We ran r²SCAN+rVV10 on the reconstructed C54 TiSi$_2$(001) slab with 7.7 I per nm² adsorbed (1.57 nm² supercell) (remark: a rebuilt layer, which a real surface needn't reach; from a provisional projection) and found that its mean ICOHP in the unmodified structure for the back bonds to Si that remain intact when surface Ti binds 4 added I and is lifted is -2.27 eV and its post-modification average ICOHP of the intact back-bonds to Si from a raised surface Ti coordinated to 4 added I is -1.81 eV.